| Formula | Symmetry | System | Functional | Result |
|---|---|---|---|---|
| Ga3B4P7 | I-4m2 | -2% (100) biaxial strain | hybrid DFT (HSE06) | theoretical smallest direct gap 0.693 eV; strain energy Es 12.07 meV per atom; direction-averaged in-plane stress σip (positive for tension) -6.594 GPa |
| Ga3InTe2S2 | P3m1 | - | vdW-DF3-opt1 | VRH shear modulus G 16.77 GPa; Young's modulus (Voigt–Reuss–Hill average) 42.09 GPa; C11 72.58 GPa; C12 23.31 GPa; C13 12.39 GPa; C33 35.60 GPa |